Simulation summary

formula; symmetry; system; theory; remark; result
In2O3:Ce (Ia-3, [Ce] = 9.5×10²⁰ cm⁻³, 3.12% of In sites); -; periodic array of neutral dopants, site beside 6 O, at the undoped r2SCAN lattice, site symmetry 2, no spin-orbit coupling; LAK on r²SCAN geometries; "not checked against measurements; another form is close in energy, and other methods may prefer it; dopant states pin the Fermi level, so the carrier count is an estimate"; "band velocity relative to the undoped band's (corrected for the array's band folding, conduction band, at the level that 0.5 electrons per dopant would reach) 0.96; spectral weight kept by the unfolded band (conduction band, at the level that 0.5 electrons per dopant would reach) 89 %; share of the band on Ce (conduction band, at the level that 0.5 electrons per dopant would reach) 4.2 %; share of the band on the replaced atom before doping (conduction band, at the level that 0.5 electrons per dopant would reach) 1.8 %"
silicon oxycarbide (amorphous, 9 at% C, 0 at% H, model formula Si42C10O64); -; reaction Si-O + H2S → Si-SH + H-O of one molecule with one Si-O bond, at one 1.67 Å bond picked as typical, with the attacked Si bonded to 3 O and 1 C, and the leaving O to 2 Si at an angle of 131° to the bond, before the molecule comes; r²SCAN+rVV10; the glass is a bond-switching model; "net Bader charge of the silicon atom under attack 3.09 e; q_Bader(leaving O) -1.62 e"
CHCHCCH(O)CH2CH2CCH* + O* -> CHCHCCH(O)CH2CH2CC* + OH* on Rh (100); -; -; harmonic transition-state theory on optB88-vdW//rev-vdW-DF2; the same calculation in rev-vdW-DF2 missed its lab check on barriers; "log10 of the site-normalized forward rate constant in s⁻¹ at unit coverages, 200 °C 0.4; log10 of the site-normalized forward rate constant in s⁻¹ at unit coverages, 300 °C 2.6; log10 of the site-normalized forward rate constant in s⁻¹ at unit coverages, 400 °C 4.1; base-10 logarithm of the per-site reverse rate constant in s⁻¹ at 300 °C and unit coverages 2.4"
short-circuited TiN(111)/wz-Al0.67Sc0.33N(0001)/TiN(111) heterostructure with each electrode terminated by its Ti plane; -; 8 cation planes thick, ordered alloy with zigzag chains of the rarer cation, rock-salt TiN strained to fit the film, abrupt single-domain model, with Al in place of all the outermost cations at its top interface; PBEsol on r²SCAN+rVV10 geometries; "not checked against measurements; the electrode is strained by up to 5.6%"; "ΦBn(P↑) − ΦBn(P↓), averaged over both interfaces -0.12 eV; energy of the up-polarized state relative to the down-polarized state 0.14 J/m2"
intermediate 2 of the aqueous Si(OSiH3)(OH)2-OSiH3 + H3PO4 reaction (Si-O bond breaking, cluster model of SiO2); -; "6 further explicit waters, etchant at 1 mol/L, associative path; at this point: adduct"; ωB97M-V/SMD//B3LYP-D4; -; "Si(central)–O(leaving) Wiberg index 0.37; IAO partial charge of the central Si 1.87 e; leaving O atom charge (IAO) -0.83 e"
HfZrO4; Pc; La on Hf's site next to Ta on Hf's site, polar orthorhombic phase, Hf and Zr in alternate (001) planes, charge -1, spin 1/2, about C1 symmetry, nucleus: O with 1 Ta at 1.97 Å, 1 Zr at 2.08 Å and 1 La at 2.40 Å, 1.97 Å from the atom with the most spin; DD-PBE0 on HSE06 geometries; -; "¹⁷O isotropic hyperfine coupling constant 3.61 MHz; anisotropic ¹⁷O hyperfine coupling constant b (A∥ = a + 2b) -4.74 MHz; quadrupolar coupling constant χ of oxygen-17 2.35 MHz; site spin magnetisation (Voronoi-cell integration) 0.049 electrons"
HfO2; Pca21; Ti on Hf's site next to Zr on Hf's site, charge +1, spin 1/2, about C1 symmetry, nucleus: Zr with 7 O at 2.01 to 2.51 Å, part of the defect, 4.68 Å from the atom with the most spin; PBEsol on HSE06 geometries; "hardly checked against measurements for such a metal; a lower, rearranged state exists; the electron may be partly the host's own; the isotropic part lacks core polarization"; Zr-91 spin-dipolar hyperfine constant A_dip (A∥ = A_iso + 2A_dip) -1.31 MHz
α-Al2O3(0001), hydroxylated, 15.3 bridging OH groups/nm²; -; reaction O-H* + NiCp2 → O-Ni(C5H5)* + CpH (first ligand exchange), 1.37 nm² cell; RPBE//r²SCAN+rVV10; not checked against measurements; "E_ads of the unreacted molecule (negative = bound) 0.23 eV; reaction energy from separated reactants to separated products 1.78 eV; energy of reaction from isolated reactants to isolated products, at the best site identified 0.88 eV; energy of reaction from isolated reactants to adsorbed products, before any product desorbs 1.91 eV; product desorption energy -0.12 eV"
amorphous indium gallium zinc oxide with an atomic ratio of In:Ga:Zn = 1:1:4; -; "O atom (bonded to 1 In, 1 Ga and 1 Zn; 3.18 Å from the defect) at an O vacancy (charge 0; the missing O was bonded to 4 Zn; nearest metals Zn at 1.6 Å, Zn at 1.7 Å, Zn at 1.8 Å, Zn at 1.8 Å and Ga at 3.5 Å)"; r2SCAN; "such values missed their lab check; a learned potential made the glass"; "C_Q(¹⁷O) 5.88 MHz; asymmetry ηQ of the quadrupole coupling tensor 0.64"
amorphous indium gallium zinc oxide with an atomic ratio of In:Ga:Zn = 2:3:1; -; "O atom (bonded to 2 In and 2 Ga; 2.57 Å from the defect) at interstitial H (charge -1; as a hydroxyl; nearest metals Ga at 2.3 Å, In at 2.7 Å, In at 2.8 Å, In at 3.1 Å and Ga at 3.2 Å)"; r2SCAN; "not checked against measurements; a learned potential made the glass; it may ionize in a larger cell; metals trap two of the electrons, and in HSE06 such forms are almost never as stable as charge +1; without the cell's charged background, about 0.2 eV higher per unit of positive charge; with the core hole its sign may differ"; "initial-state O 1s core-level binding energy shift relative to the O average in the defect-free film 0.38 eV; initial-state ΔBE(O 1s) vs. the same atom without the defect 0.08 eV"
Ti_i in amorphous AlN; -; charge +1, mean over cells; r2SCAN; a learned potential made the glass; "atoms-in-molecules charge of Ti in the pre-migration state 1.67 e; net spin moment at the start of migration 1 μ_B; distance from Ti to its nearest atom at the start of migration 1.92 angstrom; glass strain energy at the initial minimum of the migration path 5.68 eV"
gaseous WCl(NH2); -; name: amidochlorotungsten; G0W0@ωB97X-D3(BJ)//ωB97X-D3(BJ); "not checked against measurements; a ground state's spin is unsure"; "binding energy of occupied level 13, counted from the highest, with levels of like energy grouped 16.9 eV; binding energy of occupied level 14, counted from the highest, with levels of like energy grouped 23.9 eV; binding energy of occupied level 15, counted from the highest, with levels of like energy grouped 26.5 eV"